Computed values

crystal, symmetry, system, theory, remark, result, measured
BaPtIn5, "P4/mmm, tetragonal", -, GGA-PBEsol, -, density of states within about 0.4 eV of the Fermi level 0.361 states/eV per atom, -
ordered Cd0.5Zn0.5Te, "I-42d, tetragonal", -, r²SCAN, -, bulk modulus 45 GPa, -
CoNi2Cu, "I4/mmm, tetragonal", "(100) facet, 7.0 Å thin film", mTASK, -, magnetic moment 0.85 μB per atom, -
Ga3AlB4N8, P3m1, "Hg substituting for B (site 1 of 4), 6.25% Hg", HSE, -, calculated widest gap near the Fermi level 3.501 eV; calculated gap between filled and empty levels 0.000 eV, -
ScHfRuCo, P4mm, "(110) surface, 8.9 Å film", r²SCAN, doubtful, surface energy 2.25 J/m², -
corundum-type vanadium(III) oxide, "R-3c, rhombohedral", -, r2SCAN+D3(BJ), -, density of states within about 0.4 eV of the Fermi level 0.482 states/eV per atom; spin polarisation near the Fermi level 99.17 %; largest spin moment on one atom 1.660 μB, ordered moment 1.2 μB (for V)
Pt2CuAl, "P4/mmm, tetragonal", "platinum-site lithium, substituted fraction x = 1/16", LDA, -, density of states within about 0.4 eV of the Fermi level 0.215 states/eV per atom, -
Cd3Al2GaBi3Te3, "Cm, monoclinic", -, SevenNet-l3i5 (machine-learned potential), -, bulk modulus 35 GPa, -